DFT results

Task: estimate the r2SCAN meta-GGA result for Ru(0001) surface of hcp Ru with one chemisorbed O atom per cell (simulation cell covering 101 Å² of surface).
Answer: mean Ru-O bond length between added atoms and the substrate 1.99 Å